Computed values

At the derived from VASP (r²SCAN) and from the RPA on formation and cohesion (on r²SCAN's orbitals) level, Al3FeSc4 in P4/mmm shows a formation energy difference (RPA − DFT) of 0.002 eV/atom. At the derived from our DFT code (r²SCAN) and from the RPA on formation and cohesion (on r²SCAN's orbitals) level, ZnCo8 in I4/mmm shows a formation energy difference (RPA − DFT) of 0.091 eV/atom. According to derived from our DFT code (r²SCAN) and from the RPA on formation and cohesion (on r²SCAN's orbitals), NiAs-type scandium monotelluride has a formation energy difference (RPA − DFT) of 0.052 eV/atom. At the derived from our DFT code (r²SCAN) and from the RPA on formation and cohesion (on r²SCAN's orbitals) level, Mo2Zr2C3 in R-3m shows a formation energy difference (RPA − DFT) of -0.023 eV/atom. According to derived from VASP (r²SCAN) and from the RPA on formation and cohesion (on r²SCAN's orbitals), cubic cuprous telluride has a formation energy difference (RPA − DFT) of -0.109 eV/atom. At the derived from ABINIT (r²SCAN) and from the RPA on formation and cohesion (on r²SCAN's orbitals) level, Al2V4CN in P-3m1 shows a formation energy difference (RPA − DFT) of 0.052 eV/atom. At the derived from our DFT code (r²SCAN) and from the RPA on formation and cohesion (on r²SCAN's orbitals) level, Be4SbO7 in F-43m shows a formation energy difference (RPA − DFT) of -0.032 eV/atom. According to derived from our DFT code (r²SCAN) and from the RPA on formation and cohesion (on r²SCAN's orbitals), CoLaC2 in Amm2 has a formation energy difference (RPA − DFT) of 0.005 eV/atom.